{"formula": "W2CrCN2", "sg": "C2, monoclinic", "case": "at 5 GPa", "xc": "DFT (PBEsol)", "magnetic moment [μB per atom]": 0.10}